First-principles data

[HSE06-D3(BJ)//r2SCAN+rVV10] bare (100) surface of Si₀.₅Ge₀.₅, p(2×2) reconstructed with tilted dimers, etch step SF4(g) → F (on 1 Si) + SF3 (on 1 Ge) (SF4 breaking its S-F bond), supercell cross-section 1.22 nm² (remark: not checked against measurements; one random arrangement of the alloy): ΔE_ads prior to reaction (< 0 when bound) = -0.40 eV, relative energy of the product (separated reactants = 0) = -3.54 eV
[LAK on r2SCAN geometries] amorphous In-Zn oxide (In:Zn = 1:5), O atom (bonded to 1 In and 3 Zn; 2.56 Å from the defect) at interstitial H (charge -1; as H on metal; nearest metals In at 1.8 Å, Zn at 1.8 Å, Zn at 2.8 Å, Zn at 2.9 Å and Zn at 3.0 Å) (remark: such values missed their lab check; a learned potential made the glass; usually not the lowest form at this charge): ¹⁷O QCC (C_Q) = 2.31 MHz
[r2SCAN+rVV10] bare W(110), band of the in-plane vibration of H bonded to three W (the lower in wavenumber of 2 such; one mode per cell) at the reacting site after the step EtSH → SEt* + H* (EtSH dissociates at a bond to H), 1.1 nm² cell (remark: such values missed their lab check in r2SCAN+rVV10; the product may have lower forms): harmonic frequency ω = 756 1/cm, harmonic vibrational frequency upon H-to-D isotopic substitution = 535 1/cm
[r2SCAN+rVV10 on r2SCAN geometries] single Ti atom inserted into an amorphous SiCN:H network with 39 at.% H, +3 charge state, Fermi level at the middle of the gap, averaged over supercells using the most stable site in each (remark: not checked against measurements; the glass is a bond-switching model; the glass settled further in some cells): E_sol (ref. bulk Ti) = 4.37 eV, formation energy with μ_Ti set to the energy of an isolated Ti atom = -0.51 eV
[RPBE on r2SCAN geometries] Ni2Si (Pnma), Sb on Ni's site, the lowest of the inequivalent sites (remark: not checked against measurements): Sb impurity formation energy, referenced to bulk Sb and bulk Ni = 4.04 eV
[rev-vdW-DF2//r2SCAN+rVV10] hydrogen-covered GaN(0001̄), reaction SiH2(g) + H* → SiH3* (insertion in a surface bond) at a surface N atom, θ(H) = 3/4, in-plane cell area 1.05 nm² (remark: not checked against measurements; a structure isn't fully relaxed): adsorption energy of the reactant before it reacts (negative values mean binding) = -2.59 eV, product energy referenced to the separated reactants = -2.95 eV
[r2SCAN ΔSCF on r2SCAN+rVV10 geometries] amorphous HfO2 with 6.7 OH per nm², surface O atom (bonded to Hf, and to Al of the adsorbate; 1.3 Å below the adsorbate-free surface's top heavy atom) beside the adsorbed product of the step O-H* + AlCl3 → O-AlCl2* + HCl, coverage 0.84 per nm² (remark: its lab check passed, but had no case like this; one small patch, and a learned potential made the glass; the product may have lower forms): O 1s BE (vs. E_vac of the adsorbate-free surface, one-point calibration to experiment) = 534.15 eV, oxygen 1s core-electron binding energy shift (ΔCEBE) from the same level in the substrate = -0.20 eV, initial-state term of ΔEB(O 1s) relative to the substrate line = -0.73 eV, ΔBE_final(O 1s) vs. substrate peak = 0.53 eV
[rev-vdW-DF2] splitting of adsorbed CH₃CH(CH₂)CH₃ into adsorbed CH₃C(CH₂)CH₃ and one hydrogen adatom on the Al-terminated (001) face of theta-phase CuAl₂ precovered with nitrogen at an areal density of 8.2 atoms/nm², cell cross-section 1.46 nm^2 (remark: not checked against measurements; the surface itself rearranges; the layer rearranges into a higher form than its reference, and a lower one may exist; the layer rearranges into a lower form than its reference; the layer has a lower arrangement that the search missed; the search may have missed a lower arrangement of the layer; may include a further rebuilding of the surface): ΔE_rxn (species adsorbed separately) = -0.13 eV